First-principles data

formula; case; theory; remark; result
clean (0001) surface of ruthenium; "reaction [C3H7O]* + HfCp(NMe2)3 → NMe2* + [C3H7O]Hf(C5H5)(NMe2)2 (HfCp(NMe2)3 = (cyclopentadienyl)tris(dimethylamido)hafnium) at a full inhibitor layer of isopropanol (bound by iPrOH → C3H7O* + ½ H2; 3.8 per nm²), 1.57 nm² supercell"; r2SCAN+rVV10; "not checked against measurements; an unconfirmed saddle"; "ETS relative to the separated reactants 1.20 eV; reaction barrier from the adsorbed state 1.87 eV"
amorphous HfO2 film surface with an areal OH density of 6.7/nm²; "reaction O-H* + HfI4 → O-HfI3* + HI at a full inhibitor layer of butylphosphonic acid (bound by BuPO3H2 + OH* → PC4H10O3* + H2O; 3.3 per nm²), less one molecule per cell,, 1.19 nm² supercell"; r2SCAN+rVV10; "not checked against measurements; from a constrained structure, not a true saddle; one patch of a glass that a learned potential made; the products lie above the transition state"; "ETS relative to the separated reactants -0.57 eV; ETS(inhibited) − ETS(uninhibited), each at its best site 1.57 eV"
bare Cu(111); "reaction [CH3O3S]* + HfCp(NMe2)3 → NMe2* + [CH3O3S]Hf(C5H5)(NMe2)2 (HfCp(NMe2)3 = (cyclopentadienyl)tris(dimethylamido)hafnium) at a full inhibitor layer of methanesulfonic acid (bound by MeSO3H → CH3SO3* + ½ H2; 5.4 per nm²), 1.48 nm² cell"; r2SCAN+rVV10; "not checked against measurements; a surface atom is drawn up, over an unknown barrier; an inhibitor lifts off the surface, over an unknown barrier; from a constrained structure, not a true saddle; the reference layer relaxed to a lower form"; "ETS relative to the separated reactants 1.36 eV; reaction barrier from the adsorbed state 2.10 eV"
amorphous SiO2 film surface with an areal OH density of 4.1/nm²; "reaction O-H* + AlMe2(OiPr) → O-AlMe2* + iPrOH (AlMe2(OiPr) = isopropoxodimethylaluminium) at a full inhibitor layer of acetic acid (bound by AcOH + OH* → C2H3O2* + H2O; 3.4 per nm²), less one molecule per cell,, 1.45 nm² supercell"; optB88-vdW//r2SCAN+rVV10; "not checked against measurements; one patch of a glass that a learned potential made; the slab has a lower form"; "ETS relative to the separated reactants -1.17 eV; reaction barrier from the adsorbed state 0.30 eV; ΔE_rxn (separated reactants → adsorbed products) -2.05 eV; overall energy change of reaction from isolated reactants to isolated products -0.83 eV"
amorphous Al2O3 film surface with an areal OH density of 7.2/nm²; "reaction O-H* + MoCl5 → O-MoCl4* + HCl at a full inhibitor layer of 1,3-diisopropylimidazol-2-ylidene (bound by IiPr → IiPr*; 0.9 per nm²), 1.11 nm² supercell"; r2SCAN+rVV10; "not checked against measurements; one patch of a glass that a learned potential made; the slab has a lower form"; "ETS relative to the separated reactants -1.48 eV; reaction barrier from the adsorbed state 0.59 eV; ETS(inhibited) − ETS(uninhibited), each at its best site -0.17 eV; ΔE_rxn (separated reactants → adsorbed products) -2.39 eV; overall energy change of reaction from isolated reactants to isolated products -1.98 eV"
hydroxylated m-ZrO2(-111), bridging OH coverage 4.5 nm⁻²; "reaction Ru(tmm)(CO)3 → Ru(tmm)(CO)2* + CO (Ru(tmm)(CO)3 = tricarbonyl(trimethylenemethane)ruthenium) at a full inhibitor layer of acetic acid (bound by AcOH + OH* → C2H3O2* + H2O; 4.5 per nm²), 1.33 nm² supercell"; HSE06-D3(BJ)//r2SCAN+rVV10; "not checked against measurements; from a constrained structure, not a true saddle"; "ETS relative to the separated reactants 2.87 eV; reaction barrier from the adsorbed state 3.64 eV; ETS(inhibited) − ETS(uninhibited), each at its best site 2.16 eV"
bare W(110); "reaction MoO2Cl2 → MoO2Cl* + Cl* at a full inhibitor layer of (dimethylamino)trimethylsilane (bound by SiMe3(NMe2) → SiC5H14N* + ½ H2; 2.0 per nm²), 1.48 nm² cell"; r2SCAN+rVV10; not checked against measurements; "ETS relative to the separated reactants -4.30 eV; ΔE_rxn (separated reactants → adsorbed products) -4.48 eV"
bare TiN(100); "reaction Ru(tmm)(CO)3 → Ru(tmm)(CO)2* + CO* (Ru(tmm)(CO)3 = tricarbonyl(trimethylenemethane)ruthenium) at a full inhibitor layer of butanal (bound by butanal → C4H7O* + ½ H2; 5.6 per nm²), 1.78 nm² cell"; optB88-vdW//r2SCAN+rVV10; "not checked against measurements; a higher saddle may lie on the way; from a constrained structure, not a true saddle; the inhibitors move aside, over an unknown barrier"; "ETS relative to the separated reactants 1.80 eV; ETS(inhibited) − ETS(uninhibited), each at its best site 2.37 eV"